Calculated properties

Formula, Space group, Functional, Volume [Å³ per atom]
LiCa2Mg3, P63/mmc, DFT-r2SCAN, 28.0